First-principles data

Sr4Nb2O9 (space group P63/m) was studied in G₀W₀@r²SCAN, where its complexity factor of the electrons by G0W0 equals 0.8, its electron mass by G0W0, in the lightest direction equals 1.98 mₑ, its electron mass by G0W0, in the heaviest direction equals 3.51 mₑ, its assured complexity factor of the electrons by G0W0 equals 0.8 and its assured density-of-states mass of the electrons by G0W0 equals 1.97 mₑ.
WTe3O12 (space group P-1) was studied in Boltzmann equation in r²SCAN+rVV10, where its share of the lattice thermal conductivity that is tunnelling between modes at 300 K by the Boltzmann equation in r2SCAN equals 1.00 %, its ratio of the best direction's lattice thermal conductivity to the worst's at 300 K by the Boltzmann equation in r2SCAN equals 1.35, its lattice thermal conductivity in its worst direction at 300 K by the Boltzmann equation in r2SCAN equals 30.75 W/(m K), its mean width of the phonons, as a share of their frequency, at 300 K by the Boltzmann equation in r2SCAN equals 0.90 % and its mean lattice thermal conductivity in r2SCAN with dispersion forces at 300 K equals 35.27 W/(m K).
Within r²SCAN, TaMo2B2 (space group P4/mbm) is found to have an energy of formation of -0.50 eV/atom.
Within r²SCAN, from the Fermi surface, V3Te (space group Pm-3n) is found to have a mean plasma frequency of 3.80 eV.
Within anisotropic Eliashberg theory in r²SCAN, Sc4Ni2InSi4 (space group C2/m) is found to have a superconducting temperature by anisotropic Eliashberg theory in r2SCAN, with any correction for spin-orbit coupling of 0.0 K.
Within r²SCAN, TiV4W (space group F-43m) is found to have a bulk modulus of 203 GPa.
The (100) facet of Fe13Si2 (space group P-1) was studied in r²SCAN, where its work function equals 4.13 eV.
Within Boltzmann equation in the hybrid HSE06, zinc-blende Ge0.5Si0.5 (temperature: 800) is found to have a mean lattice thermal conductivity at 800 K by the Boltzmann equation in HSE06 of 45.81 W/(m K), a lattice thermal conductivity in its worst direction at 800 K by the Boltzmann equation in HSE06 of 45.81 W/(m K), a ratio of the best direction's lattice thermal conductivity to the worst's at 800 K by the Boltzmann equation in HSE06 of 1.00 and a mean width of the phonons, as a share of their frequency, at 800 K by the Boltzmann equation in HSE06 of 0.63 %.
BiRhS (space group P213) was studied in r²SCAN+rVV10, where its bulk modulus equals 125 GPa.
Lu4Al2O9 (space group P21/c) was studied in HSE06, where its volume equals 13.0 Å³/atom.
Within r²SCAN, Nd5Co2O12 (space group C2/m) is found to have a density of 6.49 g/cm³, an energy above competing phases of 8 meV/atom and a states at Fermi level of 0.26 per eV per atom.
ScIn3S6 (space group R3) was studied in r²SCAN+rVV10, without spin-orbit coupling, over all directions, where its mean electron mass equals 0.51 m_e.
CuIn3Se5 (space group P1) was studied in r²SCAN, where its electron-phonon coupling λ with 0.05 holes per atom in r2SCAN equals 0.271, its logarithmic mean energy of the phonons that couple with 0.05 holes per atom in r2SCAN equals 7.9 meV, its superconducting temperature by anisotropic theory with 0.05 holes per atom in r2SCAN equals 0.0 K and its superconducting temperature with 0.05 holes per atom in r2SCAN equals 0.0 K.
Within HSE06, Sr2Ga2O5 (space group Pbca) is found to have a computed least direct gap of 4.82 eV.
Within r²SCAN, the (103) facet of MgZnSnO4 (space group P4122) (remark: may be polar) is found to have a surface energy of 1.59 J/m2.
CaV2O6 (space group C2/m) was studied in r²SCAN+U, where its net moment equals 0.00 μB/atom.
ordered GeTe0.75S0.25 (space group Pmn21) was studied in r²SCAN+rVV10, where its volume equals 25.8 Å³/atom.
Within r²SCAN+rVV10, Zn2In2S5 (space group R3m) is found to have a computed least direct gap of 0.37 eV. Measurements on it find a band gap of 2.62 eV (IIIa, 300 K, direct, E perpendicular to c, reflection).
Within Boltzmann transport at a constant relaxation time (r²SCAN's bands fitted to HSE06's, with spin-orbit coupling), BaCuCl3 (space group P21/c) (temperature: 900, bands: hse06, doping: 19) is found to have a Seebeck coefficient with 10¹⁹ holes per cm³ at 900 K from the bands alone of 605 μV/K, a conductivity mass with 10¹⁹ holes per cm³ at 900 K of 26.97 mₑ, a complexity factor with 10¹⁹ holes per cm³ at 900 K of 0.1, a peak power factor with holes at 900 K for 10 fs of 3.9 μW/(cm K²), a peak power factor with holes at 900 K for 10 fs along the best axis of 4.9 μW/(cm K²) and a ratio of the best axis's peak power factor with holes at 900 K to the worst axis's at that doping of 2.3.
Within r²SCAN, CuMg2InSe4 (space group Cm) is found to have a net moment of 0.00 μB/atom.
Mg2MnF6 (space group P-31m) was studied in r²SCAN+U, where its volume equals 11.5 Å³/atom.
RbErZnSe3 (space group Cmcm) was studied in HSE06, where its lattice thermal conductivity in its best direction at 300 K by the Boltzmann equation in HSE06 equals 1.86 W/(m K).
Sm2Te3 (space group Pnma) was studied in r²SCAN, where its bulk modulus equals 54 GPa.
Within harmonic phonons (r²SCAN, with PBEsol+U's Born charges), Sr2Cu3O5 (space group Cmmm) is found to have a zero-point energy by r2SCAN of 52.0 meV per atom, a top of the phonon spectrum by r2SCAN of 633 cm⁻¹, a lowest phonon among the waves that double the cell (negative if imaginary) by r2SCAN of 27 cm⁻¹, a ratio of the lowest phonon gap's upper edge to its lower (1 if there is no gap) by r2SCAN of 1 and a harmonic heat capacity per volume at 298 K by r2SCAN of 2.647 MJ/(m³·K).